Calculated properties

DFT (LDA) run on Sr4NbSnTi2O12 [I4/mmm] finished: crystallographic density D_x = 5.758 g cm⁻³, mean NN distance = 2.098 Å, unit cell dimension a = 5.576 Å, cell parameter along the c axis = 15.77 Å, mean Nb–neighbor distance (6 nearest neighbors) = 1.955 Å, mean Sn–neighbor distance (6 nearest neighbors) = 2.004 Å
DFT-r2SCAN run on orthorhombic ZnSn3O4 [Cmmm] finished: crystallographic density D_x = 7.086 g cm⁻³, mean NN distance = 2.283 Å, unit cell dimension a = 7.626 Å, lattice parameter b = 9.435 Å, cell parameter along the c axis = 3.163 Å, mean Sn–neighbor distance (6 nearest neighbors) = 2.535 Å
DFT-r2SCAN run on Mg2SiGeP4 [I-4] finished: crystallographic density D_x = 2.654 g cm⁻³, mean NN distance = 2.332 Å, unit cell dimension a = 5.735 Å, cell parameter along the c axis = 10.39 Å, mean Si–neighbor distance (4 nearest neighbors) = 2.249 Å, mean Ge–neighbor distance (4 nearest neighbors) = 2.332 Å
DFT-PBEsol run on cubic Hg4SeS3 [P-43m] finished: crystallographic density D_x = 7.694 g cm⁻³, mean NN distance = 2.568 Å, unit cell dimension a = 5.953 Å, mean S–neighbor distance (4 nearest neighbors) = 2.557 Å, mean Se–neighbor distance (4 nearest neighbors) = 2.641 Å